Computed values

At the DFT-LDA level, Cu$_{24}$Al$_7$Sb (Pm$\bar{3}$m) shows a bulk modulus of 164 GPa.
According to r2SCAN+rVV10, Pb3CdS4 (C2/m) has a bulk modulus of 62 GPa.
At the r2SCAN meta-GGA level, Ti$_3$Ir$_2$O$_{10}$ (Pmma) shows a bulk modulus of 247 GPa.
At the r2SCAN meta-GGA level, Ir$_7$Al$_6$Si$_8$ (Im$\bar{3}$m) shows a bulk modulus of 192 GPa.
At the r2SCAN+rVV10 level, Tl$_8$TiO$_6$ (R$\bar{3}$) shows a bulk modulus of 30 GPa.
According to r2SCAN+rVV10, Pb2(BF4)F3 (P-1) has a bulk modulus of 42 GPa.
According to r2SCAN meta-GGA, GdV$_3$O$_6$ (C2/m) has a bulk modulus of 143 GPa.
At the r2SCAN+rVV10 level, ZnInAlO$_4$ (P2/m) shows a bulk modulus of 189 GPa.